## LuPt2Al3 (P6/mmm)
HSE06 results
N(E) within ~0.2 eV of E_F: 0.352 states/eV per atom